First-principles data

At the ωB97M-V//ωB97X-D3(BJ) level, gaseous ScCl2(SMe) (name: dichloro(methanethiolato)scandium) shows a S 3p character of the vertically ionized orbital of 80 %, a Sc 3d character of the vertically ionized orbital of 10 %, a H 1s character of the vertically ionized orbital of 5 % and an RMS radius of the orbital vacated by vertical ionization of 1.5 angstrom.

At the r2SCAN+rVV10 level, EtCOOH adsorbed on bare Ru(0001) (adsorbed as the whole molecule, 0.99 per square nanometre) shows a net atoms-in-molecules (Bader) charge on the adsorbate of -0.04 e and a work function change upon adsorption of -1.02 eV.

At the PBEsol ΔSCF on HSE06 geometries level, an O atom (bonded to 2 Si at 1.62 to 1.64 Å with an angle of 132°; 5.3 Å from the defect's centre; 1.6 Å into the amorphous SiO2 from the interface) at a regular Si-Si bond with added F (charge 0; spin moment 1 μB; 0.5 Å into the Si from the interface) in a stack of SiO$_{2}$ film on the Si(001) substrate in model 3 (remark: atoms' shifts narrowly missed their lab check; one small model of the interface; the mean of any spin-split line; the passivant doesn't stay bonded at the defect; the named bond stays whole, and another breaks) shows an O 1s core-level shift (CLS) referenced to the same atom in the defect-free cell of -0.08 eV.

According to ωB97M-V//ωB97X-D3(BJ), the gas-phase dissociation Ti(NHMe)(OMe)3⁺ → Ti(OMe)3⁺ + NHMe (remark: not checked against measurements) has a 0 K dissociation energy of 2.32 eV.

At the transition-state theory on RPBE//r2SCAN+rVV10 level, the reaction C2H5* + H* → C2H6(g) (recombinative desorption) at two bonded surface atoms (Ga-C2H5 and N-H) on otherwise bare GaN(11$\bar{2}$0) (1.14 nm² supercell) (remark: r2SCAN+rVV10 missed its lab check on barriers) shows a lg(k/s⁻¹) at 700 °C of 3.7, a lg(k/s⁻¹) at 900 °C of 5.4 and a lg(k/s⁻¹) at 1100 °C of 6.5.

According to GGA-PBEsol, diffusion of the Si vacancy along the coincidence interface of Si-terminated CoSi2(111) with β-Si3N4(0001) (4:1 heterointerface supercell, azimuthal angle 0°, misfit strain of -1.2% and -1.2% accommodated in Si$_{3}$N$_{4}$) (remark: the same calculation in r2SCAN missed its lab check; an idealized interface) has a ΔE$_{seg}$ (reference: same defect in bulk CoSi$_{2}$, negative = segregation favored) of -0.47 eV.

At the PBEsol ΔSCF on r2SCAN+rVV10 geometries level, an O atom (in CHO2; bonded to C) of reacted HCOOH (split into CHO2 (on Si) and H (on Si)) on bare Si(100), with buckled dimers (p(2×2)) (coverage 0.85 per nm²) (remark: other products may be lower; less sure, as electrons probably drifted into a level that the hole pulls down) shows an O 1s binding energy (referenced to the vacuum level of the adsorbate-free surface, calibrated to one measured line) of 536.88 eV.

At the GGA-PBEsol level, t-phase HfO$_{2}$ (P42/nmc) with 12.5% Y (cation-site basis) and 3.12% compensating O vacancies (O-site basis) (epitaxially strained to the (111) plane of the polar phase at +2% biaxial strain, in its own lowest-energy orientation, single Hf$_{28}$Y$_{4}$O$_{62}$ SQS) (remark: not checked against measurements; the tetragonal cell is distorted, and is tetragonal only on average) shows a shortest axis of the pseudocubic unit cell of 5.143 angstrom, an intermediate axis length of the pseudocubic unit cell of 5.147 angstrom and a maximum pseudocubic lattice parameter of 5.150 angstrom.

At the rev-vdW-DF2 level, the reaction Mo(CH2CHCH2)Cp(CO)* → MoCp(CO)* + CH2CHCH2* on Mo(110) shows a d$_{TS}$(Mo-C), breaking bond of 3.28 angstrom, a modulus of the imaginary harmonic frequency of the transition structure on a rigid slab of 35 cm-1, a Bader charge on the adsorbate in the transition state (net) of -1.69 e and a ZPE correction to the forward barrier of -0.03 eV.

At the r²SCAN level, an In atom (bonded to 5 O; 3.84 Å from the defect) at interstitial H (charge +1; as a hydroxyl; nearest metals Ga at 2.4 Å, In at 2.6 Å, In at 2.9 Å, In at 3.1 Å and In at 3.3 Å) in amorphous InGaZnO_x (In/Ga/Zn molar ratio 10/1/1) (remark: not checked against measurements; a learned potential made the glass; includes a lasting rearrangement of the glass; without the cell's charged background, about 0.2 eV higher per unit of positive charge; with the core hole its sign may differ) shows an initial-state chemical shift of the In 1s binding energy from its mean in the defect-free film of -0.24 eV and an initial-state contribution to the In 1s binding energy shift, referenced to the same atom with no defect present of -0.18 eV.

At the r2SCAN+rVV10 level, the reaction Ta-O + NH3 → Ta-NH2 + H-O of one molecule with one Ta-O bond in amorphous-phase Ta$_{2}$O$_{5}$ (in the transition-state structure for one 2.04 Å bond of the attacked TaO6 unit, selected for a low-energy TS, the leaving O bridging 2 Ta at an angle of 110°) (remark: a learned potential made the glass; other bonds change too; the attacked bond doesn't fully break) shows a partial-Hessian imaginary frequency (remaining host atoms fixed) of 65 cm-1, a Ta(attacked)–O(leaving) distance of 2.17 angstrom, a d(Ta–N) between the attacked atom and the N from the molecule of 3.08 angstrom, a separation of the migrating hydrogen from the molecule-derived nitrogen of 2.03 angstrom and a leaving O–transferred H separation of 0.98 angstrom.

At the HSE06//r2SCAN+rVV10 level, (0001)-oriented α-quartz SiO$_{2}$ with 2 F in place of each of 4.9 O atoms per nm² of its originally bare, siloxane-bridged surface (1.44 nm² supercell) (remark: a rebuilt layer, which a real surface needn't reach) shows a change in the vacuum level from the unmodified surface, with potentials aligned deep in the slab of 0.60 eV.

According to r2SCAN+rVV10, a Pca2_1 HfO$_{2}$ (011) slab in vacuum (8 cation layers) (polar axis ∥ c, 1×2 cell (74 Å²), F⁻ added on the (+) face and O→F substitution on the (−) face, 3 each per cell) (remark: not checked against measurements; it may have no barrier to the lower form; only metastable) has an effective coordination number (ECoN) of cation layer 7 from the positive polar face of 6.5 and an effective coordination number (ECoN) of cation layer 8 from the positive polar face of 5.3.

At the r²SCAN level, an In atom (bonded to 6 O at 2.06 to 2.32 Å) in amorphous InGaZnO4 of low density (5.24 g/cm³) (defect-free, quenched sample 3) (remark: such values missed their lab check, which had only other elements; a learned potential made the glass) shows a ¹¹⁵In nuclear quadrupole coupling constant (C_Q) of -113 MHz and an EFG tensor asymmetry of 0.48.

According to transition-state theory on rev-vdW-DF2//r2SCAN+rVV10 (no better than guessing on published processes), the initial uptake of MoCl5 after the inhibitor aniline (100 Pa; a layer with a one-molecule gap in each cell wherever it stays) on adsorbate-free W(110) against non-crystalline Si$_{3}$N$_{4}$ with 4.3 NH$_{2}$ and 4.3 NH per square nanometre (precursor pressure of 10 Pa) (remark: this method missed its lab check on sticking probabilities; first steps on ideal surfaces, not a film's selectivity; one patch of a glass that a learned potential made; the slab has a lower form; this approach missed its lab check on selectivity; uptake on Si3N4 may be too high; uptake on W(110) may be too high) has a log10 of the W(110)/Si$_{3}$N$_{4}$ uptake rate ratio at 250 °C of 0.0 and a log10 of the W(110)/Si$_{3}$N$_{4}$ uptake rate ratio at 400 °C of 0.5.

According to ωB97M-V//ωB97X-D3(BJ), the gas-phase dissociative ionization e⁻ + Si(NMe2)3(OMe) → Si(NMe2)3 + OCH3⁺ (rearranged) + 2 e⁻ (remark: not checked against measurements) has a thermochemical threshold at 0 K of 12.41 eV.